First-principles data

According to PBEsol, cubic rubidium hexafluoronickelate(IV) in Fm3̄m (+3% biaxial strain in the (001) plane, other dimensions held) has an average distance from each atom to its closest neighbor of 2.068 Å, a shortest bond length from F to its first coordination sphere of 1.790 Å and a largest F–ligand distance in the first coordination shell of 1.792 Å. At the PBE+D3(BJ) level, trigonal Zr₅SSe₉ in P3m1 (on the lattice of Sn5SSe9) shows an average distance from each atom to its closest neighbor of 2.689 Å and an average of the 6 shortest interatomic distances from the Zr site of 2.694 Å. At the PBE level, a two-dimensional (2D) nanosheet of GeBiSbTe₄ (+2% uniaxial strain in its plane, at right angles to a shortest lattice vector, other dimensions held) shows an average distance from each atom to its closest neighbor of 3.010 Å, a height difference Δz between the highest and lowest atoms of 11.13 Å, a shortest bond length from Te to its first coordination sphere of 2.850 Å and a largest Te–ligand distance in the first coordination shell of 3.329 Å. At the r2SCAN level, monoclinic MgCd₂ZnO₄ (magnesium cadmium zinc oxide) in Pm (+1.8% shear strain between [100] and [010]) shows an average distance from each atom to its closest neighbor of 2.025 Å, a shortest bond length from Mg to its first coordination sphere of 1.955 Å and a largest Mg–ligand distance in the first coordination shell of 1.990 Å. According to PBE, rhombohedral TaNb₄C₅ (tantalum niobium carbide) in R3̄m (+2.25% shear strain between [11-20] and [0001]) has an average distance from each atom to its closest neighbor of 2.217 Å, a shortest bond length from C to its first coordination sphere of 2.213 Å and a largest C–ligand distance in the first coordination shell of 2.276 Å. At the PBE level, orthorhombic lanthanum niobate in Cmmm (on the lattice of YNbO4) shows an average distance from each atom to its closest neighbor of 1.996 Å and an average of the 6 shortest interatomic distances from the La site of 2.292 Å. At the PBE level, orthorhombic Ag-Cu-In compound Ag₅CuIn₂ in Pmm2 (+3% uniaxial strain along [010], other dimensions held) shows an average distance from each atom to its closest neighbor of 2.934 Å, a shortest bond length from In to its first coordination sphere of 2.914 Å and a largest In–ligand distance in the first coordination shell of 3.047 Å. According to PBE, Sn5Si9 in R3m (on the lattice of Ge5Si9) has an average distance from each atom to its closest neighbor of 2.356 Å and an average of the 4 shortest interatomic distances from the Sn site of 2.508 Å. At the PBEsol level, tetragonal SnSi₂ (tin silicide) in I4/mmm (-2.25% biaxial strain in the (110) plane, other dimensions held) shows an average distance from each atom to its closest neighbor of 2.639 Å, a shortest bond length from Si to its first coordination sphere of 2.484 Å and a largest Si–ligand distance in the first coordination shell of 2.534 Å. At the PBEsol level, a two-dimensional (2D) nanosheet of platinum ditelluride (+1% biaxial strain in its plane) shows an average distance from each atom to its closest neighbor of 2.682 Å, a height difference Δz between the highest and lowest atoms of 2.714 Å, a shortest bond length from Pt to its first coordination sphere of 2.682 Å and a largest Pt–ligand distance in the first coordination shell of 2.682 Å. According to r2SCAN, monoclinic barium bismuthate in C2/m (+2.25% shear strain between [100] and [010]) has an average distance from each atom to its closest neighbor of 2.262 Å, a shortest bond length from Ba to its first coordination sphere of 2.700 Å and a largest Ba–ligand distance in the first coordination shell of 2.924 Å. According to PBEsol, cubic perovskite STO (on the lattice of SrNbO3) has an average distance from each atom to its closest neighbor of 2.175 Å and an average of the 6 shortest interatomic distances from the Ti site of 2.009 Å.